Computed values

According to r2SCAN, tetragonal Sn4GaMg4 (space group I4/mmm) has a colour CIELAB (L*) of 93, a colour CIELAB (a*) of 1, a colour CIELAB (b*) of -1 and a colour CIELAB (C*) of 1.
At the r2SCAN level, monoclinic ordered Ta0.5Nb0.5O2 (space group C2/m) shows a field gradient Vzz (Ta) of -22.1 ×10²¹ V/m², a field gradient's asymmetry (Ta) of 0.31, a quadrupole coupling size (Ta) of 1694 MHz, a highest NQR line (Ta) of 359 MHz, a field gradient Vzz (Nb) of -8.75 ×10²¹ V/m² and a field gradient's asymmetry (Nb) of 0.82.